First-principles data

compound, space group, case, functional, remark, result
cesium magnesium arsenide CsMgAs, P4/nmm, -, DFT-PBEsol, doubtful, ε_s 12
barium gallate (BaGa2O4), P21, -, DFT-r2SCAN, -, direction-averaged hole mass m_h (harmonic mean) 1.536 m_e
Hf-Nb-Ru-Zn compound Hf3NbRu2Zn2, I4mm, -, DFT (LDA), doubtful: it includes the strain energy of another functional's geometry, "E_mix (ref. Hf2RuZn and Nb2RuZn, both P4/mmm) 21.78 meV/atom"
ZnHg3STe3, R3m, -, HISS, -, calculated bandgap energy 0.8 eV
Hf-Nb-Mo compound HfNb2Mo3, Amm2, -, DFT-HSE06, -, E_f 0.0 eV per atom
SnGe8Si3, P3m1, -, PET-OMAD-S (machine-learned potential), -, Hill shear modulus 39.64 GPa; Young's modulus E in the Hill approximation 99.17 GPa; second-order elastic constant C11 121.7 GPa; second-order elastic constant C12 41.59 GPa; second-order elastic constant C13 32.31 GPa; second-order elastic constant C33 141.7 GPa
La-Pd-Au-Ag compound LaPd2Au2Ag, Imm2, -, DFT-r2SCAN, -, volume 19 A^3/atom
PtSBr2, P21/m, -1% biaxial strain in the (100) plane, rVV10, -, calculated minimum direct band gap 1.142 eV
SnGe, P-3m1, -, SCAN, -, electronic density of states near the Fermi level (within about 0.2 eV) 0.215 states/eV per atom; average v_F 4.597 10⁵ m/s
Zn6S5Te, P3m1, -, DFT-r2SCAN, without LO-TO splitting, top zone-centre optical mode 341 cm⁻¹
Y2ScGaN4, Pmmm, -, DFT-PBEsol, -, lowest optical phonon frequency at Γ (imaginary shown as negative) -216.1 cm⁻¹
Cu-Zn-Al compound Cu3ZnAl2, P4/mmm, -, DFT-HSE06, -, lowest optical phonon frequency at Γ (imaginary shown as negative) 105.6 cm⁻¹
lanthanum yttrium copper oxide LaY2Cu3O6, C2/m, -, DFT-PBEsol, -, volume 16 A^3/atom
VSrP2O8, C2/m, -, DFT-HSE06, -, volume 13 A^3/atom
strontium copper zinc oxide Sr2CuZnO4, P4/mmm, +1% biaxial strain in the (001) plane, DFT-r2SCAN, -, lowest optical phonon frequency at Γ (imaginary shown as negative) 54.48 cm⁻¹
CaGe2O5, P-1, -, DFT-r2SCAN, -, calculated minimum direct band gap 3.495 eV